Crystal & Symmetry & System & Functional & Remark & Result \\
\hline
MgSnN2 & P-4m2 & wavelength: 470, thickness: 500, diameter: 20, bias: 1.2, gap: HSE06, bands: semilocal, hole mobility: 51 & AMSET (on r2SCAN's bands) & with an input set by hand & mobility of electrons in the photodiode 1345.4 cm²/(V s) \\
Bi$_{2}$Sr$_{2}$O$_{5}$ & P2$_{1}$/m, #11 & - & r2SCAN & - & bulk modulus 50 GPa \\
MgAgLiGeTe$_{4}$ & I-4, #82 & - & r2SCAN with the gap of HSE06, with independent particles & - & film's extinction coefficient k at 248 nm 1.60; film's refractive index n at 248 nm 2.69 \\
Sn$_{2}$Ag$_{3}$Ge$_{3}$P$_{6}$ & I-43m, #217 & - & r2SCANh & - & formation energy -0.07 eV per atom \\